Simulation summary

At the r2SCAN level, BaZn2S3 (Pca21) shows a density of 4.11 g/cm³ and a cohesive energy of 3.71 eV atom⁻¹.

At the r2SCAN level, K2Hg2O2(O2) (Cmmm, #65) shows a density of 6.31 g/cm³, a decomposition energy (negative if stable) of 75 meV per atom and a cohesive energy of 2.54 eV atom⁻¹.

According to r2SCAN, the iron indium oxide FeInO3 (Pna2_1, #33) has a density of 5.99 g/cm³.

According to r2SCAN+rVV10, ScSnSbS5 (P2_1/m, #11) has a density of 3.86 g/cm³, a decomposition energy (negative if stable) of 27 meV per atom and a cohesive energy of 4.19 eV atom⁻¹.

According to r2SCAN, rock-salt hafnium nitride has a density of 13.80 g/cm³, a decomposition energy (negative if stable) of 39 meV per atom, a cohesive energy of 7.45 eV atom⁻¹ and a total density of states (TDOS) at EF of 0.30 per eV per atom. As measured, HfN (Fm-3m) has a density of 14 g/cm³ (theoretical density) and a cohesive energy of 371 kcal/mol.

According to r2SCAN+rVV10, the cobalt titanium telluride CoTi2Te5 (P2_1/m, #11) has a density of 6.26 g/cm³, a decomposition energy (negative if stable) of 49 meV per atom, a cohesive energy of 4.03 eV atom⁻¹ and a total density of states (TDOS) at EF of 0.25 per eV per atom.

According to r2SCAN+U, the sodium silver cobalt fluoride Na2AgCoF7 (C2/c, #15) has a density of 3.88 g/cm³.

According to r2SCAN, the scandium iron gallium silicide Sc2Fe9Ga4Si2 (R-3m, #166) has a density of 6.74 g/cm³, a decomposition energy (negative if stable) of 9 meV per atom, a cohesive energy of 4.49 eV atom⁻¹ and a total density of states (TDOS) at EF of 0.35 per eV per atom.

At the r2SCAN+rVV10 level, LaRuF7 (P21) shows a density of 4.42 g/cm³, a decomposition energy (negative if stable) of 13 meV per atom and a cohesive energy of 5.00 eV atom⁻¹.

At the r2SCAN+rVV10 level, KGa3Te8Cl12 (R32, #155) shows a density of 3.65 g/cm³, a decomposition energy (negative if stable) of 10 meV per atom and a cohesive energy of 2.90 eV atom⁻¹.

At the r2SCAN+rVV10 level, the lead zirconium oxide Pb2ZrO4 (P4_2/mbc, #135) (nonmagnetic calculation) shows a density of 7.56 g/cm³ and a cohesive energy of 5.69 eV atom⁻¹.

At the r2SCAN+rVV10 level, Bi2Se3 (Pnnm) shows a density of 7.63 g/cm³, a decomposition energy (negative if stable) of 78 meV per atom and a cohesive energy of 3.00 eV atom⁻¹. Experimentally, Bi2Se3 (R-3m) has a cohesive energy of 2.62 eV per atom (heats of formation). Experimentally, Bi2Se3 (paraguanajuatite, R-3m) has a density of 7.68 g/cm³ (single crystal).